At the r²SCAN level, Zn2Co4MnZr (R-3m) shows a shear modulus of 66 GPa and a Young's modulus of 171 GPa.

At the r²SCAN level, GeSi4Se4S2 (I-4m2) shows a volume of 26.6 Å³/atom.